r²SCAN+SOC gives Ca substituting for Y in YGa5Al (space group P4/mmm) (25% Ca) a density of states within about 0.4 eV of the Fermi level of 0.342 states/eV per atom.